Calculated properties

crystal; case; method; calculated energy separation between the highest filled and lowest empty states [eV]
beta-zinc molybdate; Rh_Mo defect, sublattice concentration 1/4; SCAN+rVV10; 0.814